DFT results

LDA (VWN) predicts that Ge2 Ti1 V1 [Pmmm] has a theoretical band gap of 0.00 eV. revTPSS gives C3Si2 [R3m] (-3% biaxial strain in the (11-20) plane) a theoretical band gap of 0.00 eV. PW91 gives I1 Mo1 P1 [P-6m2] (at 1.5 GPa) a theoretical band gap of 0.00 eV. HSEsol gives Ag1 Co1 O2 [R-3m] (constrained to the NaCoO2 lattice) (remark: doubtful: the step to a band edge, which was taken from another method's bands, may not hold here) a theoretical band gap of 2.66 eV. DFT-PBE gives cubic perovskite CsCaCl3 [Pm-3m] a theoretical band gap of 5.34 eV. HSE06@PBE predicts that NaLiY2Se4 [Cm] has a theoretical band gap of 2.33 eV. DFT (LDA) predicts that In1 Li1 Ni1 Zr2 [Cmmm] ((001) plane strained biaxially by +0.5%) has a theoretical band gap of 0.00 eV. HSE06@PBE gives Rb2PtC2 [P-3m1] (on the lattice of K2PtC2) a theoretical band gap of 2.07 eV. HSE06@PBE predicts that ordered Ga0.5Al0.5N [P4/mmm] (uniaxial strain ε = -3% along [001]) has a theoretical band gap of 2.28 eV. SCAN gives ordered Sc0.375In0.25Al0.375N [Cm] ((010) plane strained biaxially by +2.25%) a theoretical band gap of 2.23 eV. PBE0 gives O9 Sr3 Ti2 Zr1 [P4/mmm] a theoretical band gap of 3.97 eV. DFT-PBEsol gives Cu2 Te2 Tl1 [I4/mmm] ((001) plane strained biaxially by +1%) a theoretical band gap of 0.00 eV. DFT-HSE06 predicts that ordered Sn0.75Si0.25O2 [Cmmm] has a theoretical band gap of 2.84 eV. DFT-PBE gives L21 MnNi2Ge (uniaxial strain ε = +3% along [001]) a theoretical band gap of 0.00 eV. HSE06@PBE predicts that Ba1 O4 Se1 [F-43m] (at 7.5 GPa) has a theoretical band gap of 5.41 eV. HSEsol predicts that krieselite (Al2GeO4F2) has a theoretical band gap of 6.38 eV.